Calculated properties

formula, symmetry, system, functional, remark, result
monoclinic zirconia, -, "complex of a C-for-O substitution and a C-for-O substitution, charge +1, at a 3-fold site of O, C1 symmetry", HSE06 at r2SCAN's lattice, -, C–C bond length at the defect 1.290 Å
α-cristobalite SiO2(101) with 4.9 single silanols per nm², -, "C atom (bonded to 3 C and Al; one of 3 alike) of intact adsorbed Al(tBu)3, coverage 0.61 per nm²", r2SCAN+rVV10, -, C-C bond distance 1.53 Å; C-Al bond distance 2.02 Å; z coordinate relative to the highest non-hydrogen atom of the slab without adsorbate 2.4 Å
hydroxylated α-Al2O3(0001) surface with 15.3 bridging OH groups per nm², -, "C atom (in C5H5Ru; bonded to H, 2 C and Ru; one of 5 alike) of the adsorbed product of the step O-H* + RuCp2 → O-Ru(C5H5)* + CpH, coverage 0.73 per nm²", r2SCAN+rVV10, the product may have lower forms, C-C bond distance 1.44 Å
4H-silicon carbide, P63mc, "complex of a B-for-Si substitution and antisite C on the Si sublattice, 4H polytype, charge 0, C1 symmetry", PBEsol at r2SCAN's lattice, further local modes may be missing, shortest C–C bond length at the defect 1.572 Å; mean B–C distance (defect B to 3 C neighbours) 1.647 Å